Calculations on Al2InN3 (space group P3m1) with HSE06@PBE yield a theoretical bandgap of 2.43 eV. With GW (G0W0@PBE), we obtain for AgAsO3 (space group R3m) a theoretical bandgap of 2.18 eV. With DFT-HSE06, we obtain for cubic perovskite RuBaO3 (under 4 GPa) a theoretical bandgap of 0.00 eV. With DFT-HSE06, we obtain for CdMgF4 (space group Cmmm) ((010)-plane biaxial strain: +1.5%) a theoretical bandgap of 6.25 eV. Calculations on MoWTe4 (space group P-6m2) ((0001)-plane biaxial strain: +3%) with GW (G0W0@LDA) yield a theoretical bandgap of 0.73 eV. Calculations on Pd2GeSi (space group P21) ((100)-plane biaxial strain: -1.5%) with DFT-PBE yield a theoretical bandgap of 0.00 eV. Calculations on ScCu2InO4 (space group P-3m1) with GLLB-SC yield a theoretical bandgap of 2.08 eV. Calculations on In4GaAlSb6 (space group P3m1) with revTPSS yield a theoretical bandgap of 0.00 eV.